Computed values

harmonic transition-state theory on r2SCAN+rVV10//rev-vdW-DF2 run on the reaction Ru(EtCp)2* + O* → Ru(cyclo[C(CHCH3)CHCHCHCH])(EtCp)* + OH* on Ru(0001) precovered with 7.5 O per nm², 1.59 nm² cell (remark: the same calculation in rev-vdW-DF2 missed its lab check on clean surfaces' barriers; may be too fast, as any rise to the separated fragments isn't counted) finished: log10 of the forward reaction rate per site in s⁻¹ at unit coverages and 200 °C = -1.7, log10 of the forward reaction rate per site in s⁻¹ at unit coverages and 300 °C = 0.9, log10 of the forward reaction rate per site in s⁻¹ at unit coverages and 400 °C = 2.8
harmonic transition-state theory on RPBE//rev-vdW-DF2 run on reaction Al(N(CH3)2)(CH3)2* → Al(CH3)2* + N(CH3)2* on Mo(111) (remark: only an estimate, as no saddle converged) finished: log₁₀ of the forward rate constant kf (s⁻¹) at 200 °C = 9.7, log₁₀ of the forward rate constant kf (s⁻¹) at 300 °C = 10.4, log₁₀ of the forward rate constant kf (s⁻¹) at 400 °C = 10.8, log10 of the reverse rate constant in s⁻¹ at 300 °C, per site at unit coverages = 11.2, log10 of the fraction of gas-phase collisions with the surface that lead to reaction at 300 °C = 0.0